Simulation summary

Within TM, Ti2MoCoIr2Si3 in Amm2, No. 38 (remark: doubtful: it includes the strain energy of another functional's geometry) is found to have an energy of mixing from Ti2MoCo3Si3 and Ti2MoIr3Si3 in the Amm2 structure of -2.453 meV/atom.